DFT results

When Ni7Au in Fm-3m is calculated with PBEsol, the volume is 11.3 Å³ per atom.
We ran r²SCAN+rVV10+SOC on W4S2Se3Te3 in P3m1 (remark: doubtful: it includes the strain energy of another functional's geometry) and found that its formation energy is -0.43 eV per atom.
When Ba2 O9 Sr1 Ti3 in Pmm2 is calculated with SevenNet-0 (machine-learned potential) (remark: without LO-TO splitting), the highest zone-center phonon frequency is 717 cm⁻¹.
When Co6 Ga2 Mn3 Si1 in I4/mmm is calculated with MACE-MPA-0 (machine-learned potential), the elastic constant C44 is 148.6 GPa, the Poisson's ratio (Hill average) is 0.274, the longitudinal speed of sound in a polycrystal is 6.119 km/s, the transverse speed of sound in a polycrystal is 3.414 km/s and the elastic Debye temperature is 500.5 K.
We ran PBE on vanadium disilicide in Cmcm and found that its density of states within about 0.2 eV of the Fermi level is 0.556 states/eV per atom.
We ran PBE+D3(BJ) on SbVSe4 in P-6m2 (+1% uniaxial strain along [11-20], other dimensions held) and found that its density of states within about 0.2 eV of the Fermi level is 0.432 states/eV per atom, its spin polarisation near the Fermi level is -20.55 %, its largest spin moment on one atom is 0.980 μB, its energy relative to the unstrained cell is 0.764 meV/atom and its uniaxial stress, positive in tension is 1.020 GPa.
When Ge1 O8 Zr3 in R-3m is calculated with LDA, the theoretical band gap is 2.12 eV.
We ran r2SCAN on B1 aluminum nitride (at 3 GPa) and found that its hole mass (harmonic mean over directions) is 0.579 m_e.
We ran r2SCAN on LiAg3 in P63/mmc and found that its volume is 16.6 Å³ per atom.
When Al1 Li1 Y6 in P-6m2 is calculated with PET-MAD-S 1.6 (machine-learned potential), the bulk modulus is 39 GPa.
When Al2 O6 Pb1 Zr1 in P4/mmm is calculated with PBEsol, the hole mass (harmonic mean over directions) is 0.458 m_e.
When In1 Na3 O2 in Pmmm is calculated with SevenNet-l3i5 (machine-learned potential), the bulk modulus is 31 GPa.